crystal	space group	theory	remark	net magnetic moment μ [μB per atom]
Ta3HoO9	#11	r²SCANh	4f moments left out	0.00
Al4Nb2Y	#139	DFT (r2SCAN)	-	0.00
orthorhombic Sr2Ge	Pnma	hybrid DFT (HSE06)	-	0.00
ordered GaSb0.5As0.5	#122	r²SCAN+rVV10	-	0.00
NbICl3	Immm	r²SCAN+rVV10	-	0.00
TaCu2RbTe4	#40	DFT (r2SCAN)	-	0.00
Sr4As2O	#139	DFT (r2SCAN)	-	0.00
Mg2BaO3	#71	DFT (r2SCAN)	-	0.00
Si5Te6	#166	r²SCAN+D4	-	0.00
Mg3NF3	#221	DFT (r2SCAN)	-	0.00
Al3Pd4Sc	#166	DFT (r2SCAN)	-	0.00
Ir3B2	Fdd2	DFT (r2SCAN)	-	0.00
C15 Cr2Ti	-	r²SCAN+rVV10	-	0.00
Sn4Ni2Co	#12	DFT (PBEsol)	-	0.00
Ho6PuO12	R-3	DFT (r2SCAN)	4f moments left out; the magnetic order is undecided	0.11
MnP-type PtGe	Pnma	DFT (r2SCAN)	-	0.00